Computed values

| Formula | Symmetry | Case | Method | Result |
|---|---|---|---|---|
| AgScS2 | P3m1 | - | SCAN | theoretical VBM–CBM gap 1.84 eV |
| Ca-Mg-Cu compound Ca₃MgCu₂ | P4/mmm, #123 | -1% biaxial strain in the (100) plane | DFT-PBEsol | lowest q = 0 optical phonon frequency ν_opt (minus sign if imaginary) 72.46 cm-1 |